Simulation summary

r2SCAN+rVV10 gives CsOsCl6 (F-43m) a formation energy of -1.17 eV per atom.
DFT-r2SCAN predicts that SrPt5Te (P4/mmm) has a formation energy of -0.17 eV per atom.
DFT-r2SCAN predicts that LiYSe2 (R-3m) has a formation energy of -1.96 eV per atom.
r2SCAN+rVV10 gives Sc(OH)2Br (C2/c) a formation energy of -2.06 eV per atom.